Computed values

Formula	Space group	System	Theory	Remark	Result
amorphous indium gallium zinc oxide with an atomic ratio of In:Ga:Zn = 1:3:6	-	O atom (bonded to 1 In, 1 Ga and 2 Zn; 2.68 Å from the defect) at an O vacancy holding one H (charge -1; as H on metal; the missing O was bonded to 3 In and 1 Zn; nearest metals In at 2.1 Å, Zn at 2.3 Å, In at 2.4 Å, In at 2.4 Å and In at 3.1 Å)	HSE06 on r2SCAN geometries	such values missed their lab check; a learned potential made the glass; it may ionize in a larger cell; metals trap two of the electrons, and in HSE06 such forms are almost never as stable as charge +1	electric quadrupole coupling constant C_Q of the O-17 nucleus -1.55 MHz
acidic hydrolytic cleavage of the Ge-Ge linkage in the Ge cluster model GeH(GeH3)(OH)-GeH3 with aqueous H3O⁺	-	3 further explicit waters, etchant at 1 mol/L, direct path with no adduct	LC-ωPBE-D3(BJ)/SMD//B3LYP-D4	this method missed its lab check; the change with temperature is unreliable; probably too high, as the hydronium must stay beside the bond; ωB97M-V's barriers for Ge and SiGe are far above those from measured etch rates	log10(k_Eyring/s⁻¹) per bond at 80 °C with 1 mol/L etchant -15.9; log10(k_Eyring/s⁻¹) per bond at 160 °C with 1 mol/L etchant -12.4
Ge-I	-	Hg on a lattice site (Hg_Ge), in its lowest form at each charge	HSE06	the spin is unsure; a charge isn't stable at this strain	thermodynamic transition level 0/-1 above the valence band edge for +2% biaxial strain on (001), in the most stable defect orientation -0.079 eV
La-doped monoclinic HfO2 (P21/c) with 12.5% of the cation sites substituted and charge-compensating vacancies on 3.12% of the O sites, the dopants filling adjacent cation planes one after another, normal to the a axis of the polar phase	-	stress-free, Hf28La4O62 cell	r2SCAN+rVV10	-	angle between the a and c axes of the monoclinic cell (β) 97.6 °; volume per cation site 35.53 Å3
A-type La2O3	-	Si–Ge defect pair (Si_La–Ge_La), charge +1, spin 1/2, about C1 symmetry, nucleus: Si with 4 O at 1.64 to 1.67 Å and 2 La at 3.24 to 3.25 Å, part of the defect, 3.73 Å from the atom with the most spin	PBEsol on HSE06 geometries	this charge is never the stable one; the isotropic part lacks core polarization	²⁹Si isotropic hf coupling (A_xx + A_yy + A_zz)/3 -0.75 MHz; ²⁹Si dipolar hyperfine coupling T (A∥ = a_iso + 2T) -0.36 MHz
Co(0001) + 1.2 F nm⁻² (terrace)	-	etch step *CoF + *F → CoF2(g) (the Co is an adatom, and takes F from the terrace), 0.84 nm² cell	r2SCAN+rVV10	not checked against measurements; the open-shell product is less sure	overall barrier height with desorption, max(E_j − E_i) for state j after state i 2.98 eV
rock salt MgO	-	Co replacing Mg (Co_Mg), net spin 3 μB at charge 0 and 2 μB at charge -1	DD-r2SCAN	such barriers missed their lab check, and real ones can be far lower	height of the crossing point above the initial-state minimum in the configuration coordinate diagram, electron capture at q = 0 0.15 eV; Marcus electron-capture barrier, q = 0 0.14 eV
substitutional Mo on the Al site near the interface of amorphous Al2O3 on monolayer MoS2	-	2.3 Å into the amorphous Al2O3 from interface 1, at a site bonded to 4 O, Fermi level at the VBM of monolayer MoS2, against bcc Mo and fcc Al	HSE06+D3(BJ)	one site in one model; includes a wider rearrangement of the stack; not converged with the cell's size; a broken-symmetry spin state; its depth differs with its charge; a hybrid's energy for a metal is a doubtful reference; not checked against measurements	defect formation energy in charge state -1 8.65 eV
wurtzite GaN	-	Be–P defect pair (Be_i–P_N), charge +1, spin 1/2, about Cs symmetry, nucleus: Ga with 4 N at 1.93 to 2.02 Å, 3.74 Å from the atom with the most spin, mean of 2 alike	DD-PBE0 on HSE06 geometries	this charge is never the stable one	e²qQ/h for ⁶⁹Ga 23.6 MHz; local spin population from Voronoi analysis 0.010 electrons
hydroxylated rutile-SnO2(110) carrying 4.7 terminal OH nm⁻² and 4.7 bridging OH nm⁻²	-	reaction O-H* + SnCl2 → O-SnCl* + HCl (first ligand exchange), 1.29 nm² cell	r2SCAN+rVV10	sensitive to the slab's thickness	ZPE contribution to the saddle-point energy relative to the separated reactants -0.09 eV; ZPE contribution to the overall reaction energy, with reactants and products both at infinite separation -0.12 eV
bare Si0.5Ge0.5(100), with buckled dimers (p(2×2))	-	C atom (bonded to 2 H, O and C) of intact adsorbed EtOH, coverage 0.82 per nm²	PBEsol ΔSCF on r2SCAN+rVV10 geometries	not checked against measurements; one random arrangement of the alloy; less sure, as electrons probably drifted into a level that the hole pulls down	C 1s core-level shift (CLS) vs. gas-phase EtOH C bonded to 2 H, O and C -0.40 eV
Hf	P6_3/mmc	Li on a lattice site (Li_Hf)	PBEsol on r2SCAN geometries	not checked against measurements	dissolution energy of Li, referenced to bulk Li 0.78 eV
gaseous GaFCl2	-	name: dichlorofluorogallium	binary-encounter-Bethe (BEB) theory on G0W0 levels//ωB97X-D3(BJ)	not checked against measurements	Maxwellian electron-impact ionization rate coefficient at T_e = 2 eV 1e-16 m³/s; Maxwellian electron-impact ionization rate coefficient at T_e = 3 eV 1.2e-15 m³/s; Maxwellian electron-impact ionization rate coefficient at T_e = 5 eV 9.9e-15 m³/s; Maxwellian electron-impact ionization rate coefficient at T_e = 10 eV 5.9e-14 m³/s
fluorinated bixbyite In2O3(111), with 10.1 F per nm²	-	etch step *InF3 + *O + HF(g) + HF(g) → *InF3-F + *O-H + HF(g) (HF splitting its H-F bond over InF3 and O, with a second HF as the proton's relay), at a site with one In that starts bonded to O at 2.09, O at 2.17, O at 2.29, F at 2.11, F at 2.16 and F at 2.24 Å, 1.78 nm² cell	r2SCAN+rVV10	not checked against measurements; a higher saddle may lie on the way; a lower path may exist; a surface atom is also pulled from its site; the saddle covers only a later part of the step; the saddle covers only part of the step; the surface has many forms, and lower ones may exist	reverse barrier height measured from the adsorbed product state 0.41 eV
the reaction Co(acac)2* → Co(acac)* + acac* on Si-terminated CoSi2(111) precovered with 4.7 I per nm²	-	1.49 nm² cell, acac: acetylacetonate	rev-vdW-DF2	this method missed its lab check on clean surfaces' barriers; getting through the layer probably has a higher barrier	E_a from the adsorbed reactant 0.14 eV; transition-state energy relative to the gas-phase reactant -0.74 eV
[Sc(H3SiO4)(OH)(H2O)4]⁺ cation in water	-	octahedral, singlet, ligand bound by 1 O, protonated at O ×3; ligand, in any protonation state: silicate	ωB97M-V/SMD//B3LYP-D4 with no outer waters	a structure keeps a stray imaginary mode	intrinsic atomic orbital (IAO) charge of the Sc atom 1.38 e; net charge on the H3SiO4 ligand from IAO population analysis -0.52 e; hydroxide ligand IAO charge -0.51 e; mean IAO fragment charge per aquo ligand 0.16 e; max q_IAO(H) 0.441 e